First-principles data

PBEsol run on cadmium cyanamide(1 1 0) (I-42d), 13.8 Å thick film finished: mean distance to the nearest neighbour = 1.454 Å, distance between the film's outermost nuclei = 11.66 Å, shortest distance between two atoms = 1.204 Å
HSE06 run on LiAuC2 (lithium gold carbide) (P-6m2), (11-20) surface, 9.4 Å thick film finished: mean distance to the nearest neighbour = 1.671 Å, distance between the film's outermost nuclei = 7.842 Å, shortest distance between two atoms = 1.235 Å
r2SCAN run on Hf2RuZn (P4/mmm), (110) surface, 9.1 Å film finished: mean distance to the nearest neighbour = 2.732 Å, distance between the film's outermost nuclei = 6.948 Å, shortest distance between two atoms = 2.638 Å
HSE06 run on Ca2MoO5 (calcium molybdenum oxide) (C2), (1 0 0) surface, 4.3 Å thick film finished: mean distance to the nearest neighbour = 1.910 Å, distance between the film's outermost nuclei = 3.415 Å, shortest distance between two atoms = 1.706 Å
r2SCAN run on intermetallic TaMo5(10-10) (P-3m1), 15.5 Å thick film finished: mean distance to the nearest neighbour = 2.651 Å, distance between the film's outermost nuclei = 13.93 Å, shortest distance between two atoms = 2.497 Å
r2SCAN run on ZrSnTe2S2, freestanding sheet finished: mean distance to the nearest neighbour = 2.693 Å, height between the outermost atoms = 3.795 Å, lattice constant a = 3.793 Å, lattice constant b = 6.774 Å, mean distance from Te to its 3 nearest neighbours = 2.924 Å, mean distance from S to its 3 nearest neighbours = 2.606 Å
r2SCAN run on CsRbAu2 (Amm2), (110) surface, 12.1 Å film finished: mean distance to the nearest neighbour = 3.209 Å, distance between the film's outermost nuclei = 10.89 Å, shortest distance between two atoms = 2.905 Å
r2SCAN run on Re3Ru (Imm2), (100) surface, 8.2 Å film finished: mean distance to the nearest neighbour = 2.567 Å, distance between the film's outermost nuclei = 6.730 Å, shortest distance between two atoms = 2.532 Å